When tetragonal ZnNiGeO$_4$ (P4$_1$22, #91) is calculated with r2SCAN+U, the Zn root mean square displacement (1D RMSD) at 298 K is 0.070 angstrom, the Ni root mean square displacement (1D RMSD) at 298 K is 0.062 angstrom, the Ge root mean square displacement (1D RMSD) at 298 K is 0.056 angstrom and the O root mean square displacement (1D RMSD) at 298 K is 0.067 angstrom. When tetragonal AgZn$_2$AlTe$_4$ (I$\bar{4}$2m, #121) is calculated with r2SCAN+rVV10, the Ag root mean square displacement (1D RMSD) at 298 K is 0.152 angstrom, the Zn root mean square displacement (1D RMSD) at 298 K is 0.130 angstrom, the Al root mean square displacement (1D RMSD) at 298 K is 0.112 angstrom and the Te root mean square displacement (1D RMSD) at 298 K is 0.112 angstrom. When beta-oxovanadium(V) phosphate (Pnma, #62) is calculated with r2SCAN, the V root mean square displacement (1D RMSD) at 298 K is 0.081 angstrom, the P root mean square displacement (1D RMSD) at 298 K is 0.076 angstrom and the O root mean square displacement (1D RMSD) at 298 K is 0.103 angstrom. When cubic Ca$_6$InO$_8$ (Fm$\bar{3}$m, #225) is calculated with r2SCAN, the Ca root mean square displacement (1D RMSD) at 298 K is 0.077 angstrom, the In root mean square displacement (1D RMSD) at 298 K is 0.064 angstrom and the O root mean square displacement (1D RMSD) at 298 K is 0.079 angstrom.